{"formula": "Sr₂Ag₂AsPb", "sg": "P6̄m2, No. 187", "xc": "DFT-PBE", "calculated band gap [eV]": 0.00}
{"formula": "cubic diamond (C)", "case": "neutral interstitial carbon, 54-atom cell", "xc": "DFT-PBE", "largest on-site spin moment [μ_B]": 0.274}
{"formula": "body-centered cubic Ra", "case": "(110) facet, 17.9 Å film", "xc": "DFT (r2SCAN)", "surface energy per unit area [J/m²]": 0.27}
{"formula": "WMoTe₄", "sg": "Pmma, No. 51", "case": "2D sheet, 1 layer", "xc": "HSE06@PBE", "calculated smallest valence-to-conduction band gap at the same k-point [eV]": 1.602}
{"formula": "Pt₂S₂SeTe", "sg": "Cm, No. 8", "case": "(010) facet, 3.8 Å film", "xc": "DFT (r2SCAN)", "calculated smallest valence-to-conduction band gap at the same k-point [eV]": 0.685}
{"formula": "AlBN₂", "sg": "P3m1, No. 156", "case": "(112̄0) facet, 4.3 Å film", "xc": "DFT-PBE", "electron affinity [eV]": 3.32}
{"formula": "Si₃C₂Ge", "sg": "I4̄m2, No. 119", "case": "(100) facet, 8.2 Å film", "xc": "revPBE+D3(BJ)", "calculated band gap [eV]": 0.00}
{"formula": "InAl2N3", "sg": "P63mc", "case": "C substituting for N (next to 1 Al and 3 In), 1 in 18", "xc": "DFT-PBE", "remark": "doubtful: it includes the strain energy of another functional's geometry", "ΔE_sub [eV]": 3.60}